Calculated properties

crystal	space group	system	functional	remark	surface energy γ [J/m^2]
tetragonal Sc4NiRh (101) surface	I422	-	r2SCAN	-	1.38
trigonal Pd4Cu3Al2 (10-10) surface	P-3m1	-	r2SCAN	-	1.78
hexagonal Zr3SiC2 (0001) surface	P63/mmc	-	r2SCAN	-	2.22
cubic SrVO3	Pm-3m	(110) surface	r2SCAN	-	1.31
orthorhombic CuPdSbS3 (101) surface	P212121	-	r2SCAN	-	0.41
rhombohedral ordered Zr0.25Ti0.75N (01-15) surface	R-3m	-	r2SCAN	-	1.84
Heusler Ni2MnSb (110) surface	Fm-3m	-	r2SCAN	-	1.03
trigonal ZrNb2C3 (01-12) surface	P-3m1	-	r2SCAN	-	1.60
orthorhombic BaMg10Ag2 (021) surface	Fmmm	-	r2SCAN	-	0.76
orthorhombic Ag2HgSiS4 (011) surface	Pna21	-	r2SCAN	perhaps lowered by a distortion	0.30
triclinic K2Zn(NH2)4 (10-1) surface	P-1	-	r²SCAN+rVV10	-	0.25
monoclinic Li2Ba2ThS5 (10-1) surface	C2/m	-	r²SCAN+rVV10	-	0.46
cubic Ni2TiSi (311) surface	Fm-3m	spin-paired calculation	r2SCAN	-	2.02
monoclinic double perovskite Sr2MnTeO6 (100) surface	-	-	r2SCAN	-	1.19
rhombohedral Y3CoO6 (21-34) surface	R-3	spin-paired calculation	r2SCAN	-	1.37
triclinic Mg4TiN4 (10-1) surface	P-1	-	r2SCAN	-	1.44